C16H12FeO2Se (P-1, triclinic)
functional: r2SCAN+rVV10
effective hole mass 13° away from the [111] direction: 2.0 mₑ
effective hole mass 27° away from the [1−1−1] direction: 31 mₑ

Fe7C3 (P63mc)
functional: r2SCAN
computed electronic band gap: 0.00 eV

WNi2Pt (Pnma, orthorhombic)
functional: r2SCAN
nearest-neighbour W–Ni distance: 2.48 Å
nearest-neighbour Ni–Pt distance: 2.57 Å

K3HoAc2Se6 (C2/m)
functional: r2SCAN+rVV10
valence-band separation E_v1 − E_v2: 0.00 eV

EuSbBS4 (Pnma, orthorhombic)
functional: r2SCAN
cell volume per atom: 23.2 Å3/atom

FeSe3O9 (Cc)
functional: r2SCAN+U
cell volume per atom: 15.1 Å3/atom

Ra4Fe2S4I5 (I4/m, tetragonal)
functional: r2SCAN+rVV10
formation enthalpy: -1.75 eV/atom

potassium zinc pyrophosphate (K2ZnP2O7) (P42/mnm, tetragonal)
functional: r2SCAN
C11: 104 GPa
C12: 45.5 GPa
C13: 25.4 GPa
C33: 78.9 GPa
C44: 22.8 GPa
C66: 37.1 GPa